Computed values

[SCAN+rVV10] Ru3Ta4W [I4/mmm]: density of states within about 0.4 eV of the Fermi level = 0.803 states/eV per atom
[HSE06] Ge4Ni7 [P-6m2], neutral vacancy on the Ni sublattice (site 1 of 4), 33-atom simulation cell: density of states within about 0.4 eV of the Fermi level = 0.377 states/eV per atom
[r2SCAN] NbS8SnTi2 [C2]: density of states within about 0.4 eV of the Fermi level = 0.330 states/eV per atom
[mTASK] La5Ag2In [I4/mcm], neutral La vacancy (14-fold site), 32-atom cell: density of states within about 0.4 eV of the Fermi level = 0.963 states/eV per atom